DFT results

r2SCAN+rVV10 with HSE06 band edges run on Dy2O3(110)/Rb2PtC2(10-10) junction (remark: 4f levels left out) finished: VBM of the film relative to the substrate = -2.13 eV, CBM of the film relative to the substrate = 1.88 eV
r2SCAN+rVV10 with HSE06 band edges run on P63/m Ba4Ta2O9(0001) on Fd-3m ZnCr2O4(111) finished: VBM of the film relative to the substrate = -1.18 eV, CBM of the film relative to the substrate = 0.17 eV
r2SCAN+rVV10 with HSE06 band edges run on Zn3P2(100)/ilmenite-type CaSnO3(10-14) junction finished: VBM of the film relative to the substrate = 3.33 eV, CBM of the film relative to the substrate = -0.30 eV
r2SCAN+rVV10 with HSE06 band edges run on Ba3P2O8(0001)/SnO2(101) junction finished: VBM of the film relative to the substrate = 2.13 eV, CBM of the film relative to the substrate = 6.34 eV
r2SCAN+rVV10 with HSE06 band edges run on GeAsSe(001)/HgCdTe2(100) [zincblende (110)] junction finished: VBM of the film relative to the substrate = -0.86 eV, CBM of the film relative to the substrate = 0.98 eV
r2SCAN+rVV10 with HSE06 band edges run on MgI2(0001)/cubic BN(110) junction finished: VBM of the film relative to the substrate = 1.09 eV, CBM of the film relative to the substrate = -0.56 eV
r2SCAN+rVV10 with HSE06 band edges run on NaInS2(10-11)/Y2O3(110) junction finished: VBM of the film relative to the substrate = 0.52 eV, CBM of the film relative to the substrate = -2.35 eV
r2SCAN+rVV10 run on ZnSiAs2(100)/CuCl(100) junction, lattice match 2 (remark: this method missed its lab check) finished: VBM of the film relative to the substrate = -0.05 eV, CBM of the film relative to the substrate = 0.39 eV
r2SCAN+rVV10 with HSE06 band edges run on monoclinic HfZrO4(001) [ferroelectric hafnia (100)]/AlF3(01-12) junction finished: VBM of the film relative to the substrate = 3.23 eV, CBM of the film relative to the substrate = -1.80 eV
r2SCAN+rVV10 with HSE06 band edges run on Cu3NbSe4(110)/AlGaN2(100) [wurtzite (11-20)] junction finished: VBM of the film relative to the substrate = 1.31 eV, CBM of the film relative to the substrate = -0.93 eV
r2SCAN+rVV10 with HSE06 band edges run on SiSe2(110)/orthorhombic CsPbBr3(010) junction finished: VBM of the film relative to the substrate = -0.68 eV
r2SCAN+rVV10 with HSE06 band edges run on Sr3Ti2O7(001)/Si3Ge(110) [diamond structure (100)] junction finished: VBM of the film relative to the substrate = -3.37 eV, CBM of the film relative to the substrate = -0.74 eV
r2SCAN+rVV10 with HSE06 band edges run on P-3m1 Ho2O2Se(0001) on P-3m1 Mg3Sb2(0001) (remark: 4f levels left out) finished: VBM of the film relative to the substrate = -1.97 eV, CBM of the film relative to the substrate = 0.48 eV
r2SCAN+rVV10 with HSE06 band edges run on BaO2(001)/rhombohedral Ga2O3(10-11) junction finished: VBM of the film relative to the substrate = 2.01 eV, CBM of the film relative to the substrate = 1.23 eV
r2SCAN+rVV10 with HSE06 band edges run on La2Hf2O7(110)/ScPdSb(110) junction finished: VBM of the film relative to the substrate = -3.91 eV, CBM of the film relative to the substrate = 1.60 eV
r2SCAN+rVV10 with HSE06 band edges run on InP(110)/InGaP2(100) [zincblende (110)] junction (remark: not checked against measurements) finished: VBM of the film relative to the substrate = 0.01 eV, CBM of the film relative to the substrate = -0.39 eV
r2SCAN+rVV10 with HSE06 band edges run on KCl(100)/Mg3Sb2(10-11) junction finished: VBM of the film relative to the substrate = -4.50 eV, CBM of the film relative to the substrate = 1.58 eV
r2SCAN+rVV10 with HSE06 band edges run on Te(10-10)/GaGeTe(0001) junction finished: VBM of the film relative to the substrate = -0.03 eV, CBM of the film relative to the substrate = -0.42 eV
r2SCAN+rVV10 with HSE06 band edges run on BAs(110)/AlInAs2(112) [zincblende (110)] junction finished: VBM of the film relative to the substrate = 0.58 eV, CBM of the film relative to the substrate = 0.94 eV
r2SCAN+rVV10 run on ZnSe(110)/ZnGeAs2(110) junction (remark: not checked against measurements) finished: VBM of the film relative to the substrate = -0.89 eV, CBM of the film relative to the substrate = 0.29 eV
r2SCAN+rVV10 with HSE06 band edges run on LaFeO3(110)/AlInN2(010) [wurtzite (10-10)] junction finished: VBM of the film relative to the substrate = -0.59 eV, CBM of the film relative to the substrate = 0.56 eV
r2SCAN+rVV10 with HSE06 band edges run on CaMnO3(010)/PrN(100) junction (remark: 4f levels left out) finished: VBM of the film relative to the substrate = -1.61 eV, CBM of the film relative to the substrate = -0.11 eV
r2SCAN+rVV10 with HSE06 band edges run on ferroelectric orthorhombic HfO2(100)/KAlF4(001) junction finished: VBM of the film relative to the substrate = -0.10 eV, CBM of the film relative to the substrate = -3.76 eV
r2SCAN+rVV10 run on AgAlTe2(103)/CuInTe2(103) junction, lattice match 2 (remark: not checked against measurements) finished: VBM of the film relative to the substrate = -0.52 eV, CBM of the film relative to the substrate = 0.77 eV